Calculated properties

* tetragonal SiS2 (I-42d), (110) surface, 7.8 Å film: DFT-LDA electron affinity 4.62 eV
* nickel monosulfide, slab model of the (001) surface, about 14 Å thick, with selenium in place of the outermost sulfur: r2SCAN meta-GGA work function φ 4.74 eV
* CdZnO2 (P4/mmm), neutral Cd vacancy, 32-atom cell: DFT (PBEsol) (remark: doubtful) electronic density of states near the Fermi level (within about 0.4 eV) 0.259 states/eV per atom
* Mg3Zn4CdS8 (Pm): DFT-LDA mean Zn–neighbor distance (4 nearest neighbors) 2.325 Å, mean Cd–neighbor distance (4 nearest neighbors) 2.472 Å
* TaYSi₂ (Pmc2₁), (010) surface plane, 15.9 Å thick film: RPBE work function φ 3.11 eV
* TaSiC2 (P3m1), (11-20) surface, 9.6 Å film: DFT (PBEsol) E_surf 2.08 J/m2
* zinc blende Si₀.₅Ge₀.₅ (F-43m), (110) surface plane, slab thickness 4.0 Å, H-passivated: DFT-LDA electron affinity 2.72 eV
* lanthanum yttrium sulfide (P3m1), Ca on the Y site, on 1 of 6 sublattice sites: PET-OMat-S (machine-learned potential) energy of substitution 1.39 eV
* Nb2Mo4IrPt (Pm), neutral Mo-on-Nb antisite (site 2 of 2), 32-atom cell, from the pure elements: r2SCAN+D3(BJ) (remark: doubtful: it includes the strain energy of another functional's geometry) formation enthalpy 0.60 eV
* PbSiGe₂ (Pmn2₁), Bi on the Pb site, 25% Bi doping: DFT (PBE) lattice parameter along the a axis 4.217 Å, unit cell dimension b 8.606 Å, c-axis lattice parameter 6.015 Å, average of the 4 shortest interatomic distances from the doping site 2.819 Å, change in average atomic volume 1.004 %
* ordered GaP₀.₄As₀.₆ (Imm2), (100) surface plane, 7.9 Å thick film: PBEsol+D3 ionization energy 5.15 eV
* Al₂GaAsSb₂ (Imm2), (010) surface plane, 6.4 Å thick film: DFT (PBEsol) work function φ 4.94 eV
* NiPdGeSi (Pmn2₁), (100) surface plane, 3.4 Å thick film: AM05 work function φ 4.55 eV
* Sn₂CdNi (P-3m1), (10-10) surface plane, 7.3 Å thick film: vdW-DF2 work function φ 4.14 eV
* TiHgN₂ (P3m1): DFT (PBE) (remark: doubtful) average ε∞ 9.416, orientationally averaged refractive index in the long-wavelength limit 3.069
* Rh₃Te₂ (Cmcm): DFT (PBEsol) electronic density of states near the Fermi level (within about 0.4 eV) 0.636 states/eV per atom